Simulation summary

MnTi(PO4)2 in R3 / r²SCAN+U / net moment: 0.14 μB/atom
monoclinic ordered TiI₁.₅Cl₁.₅ in Pm, no. 6 / r²SCAN+U+rVV10 / net moment: 0.00 μB/atom
monoclinic FeBrCl₅ in C2, no. 5 / r²SCAN+U+rVV10 / net moment: 0.00 μB/atom
hexagonal Hf₂CrB₆ in P6/mmm, no. 191 / DFT (r2SCAN) / net moment: 0.25 μB/atom
monoclinic Sr₂LuCrO₆ in C2/m, no. 12 / r²SCAN+U / net moment: 0.10 μB/atom
triclinic BaSr₂CrF₈ in P1̄, no. 2 / r²SCAN+U / net moment: 0.33 μB/atom
trigonal BaNiCo₂Cl₈ in P3̄, no. 147 / r²SCAN+U / net moment: 0.33 μB/atom
monoclinic HfTi₄Rh in C2/m, no. 12 / DFT (r2SCAN) / net moment: 0.00 μB/atom